Calculated properties

Crystal; Space group; Theory; Result
Ru2CaP2; #139; r2SCAN meta-GGA; "mean on-site interatomic force constant (IFC) for Ca 75 N/m; mean on-site interatomic force constant (IFC) for Ru 273 N/m; mean on-site interatomic force constant (IFC) for P 201 N/m"
GdCrO4 (gadolinium chromate(V)); #98; r2SCAN+U; "mean on-site interatomic force constant (IFC) for Gd 195 N/m; mean on-site interatomic force constant (IFC) for Cr 725 N/m; mean on-site interatomic force constant (IFC) for O 224 N/m"
V2LuO6; #2; r2SCAN+U; "mean on-site interatomic force constant (IFC) for Lu 216 N/m; mean on-site interatomic force constant (IFC) for V 507 N/m; mean on-site interatomic force constant (IFC) for O 234 N/m"
MnPr2BaS5; #140; r2SCAN meta-GGA; "mean on-site interatomic force constant (IFC) for Ba 44 N/m; mean on-site interatomic force constant (IFC) for Pr 115 N/m; mean on-site interatomic force constant (IFC) for Mn 140 N/m; mean on-site interatomic force constant (IFC) for S 98 N/m"
Cr4AlSe8; #216; r2SCAN meta-GGA; "mean on-site interatomic force constant (IFC) for Al 150 N/m; mean on-site interatomic force constant (IFC) for Cr 136 N/m; mean on-site interatomic force constant (IFC) for Se 120 N/m"
Chevrel phase Mo6CaS8; -; r2SCAN meta-GGA; "mean on-site interatomic force constant (IFC) for Ca 43 N/m; mean on-site interatomic force constant (IFC) for Mo 292 N/m; mean on-site interatomic force constant (IFC) for S 149 N/m"
L21 MnCo2Ge; -; r2SCAN meta-GGA; "mean on-site interatomic force constant (IFC) for Co 178 N/m; mean on-site interatomic force constant (IFC) for Mn 198 N/m; mean on-site interatomic force constant (IFC) for Ge 171 N/m"
MgRb2Te2; #72; r2SCAN+rVV10; "mean on-site interatomic force constant (IFC) for Rb 24 N/m; mean on-site interatomic force constant (IFC) for Mg 81 N/m; mean on-site interatomic force constant (IFC) for Te 63 N/m"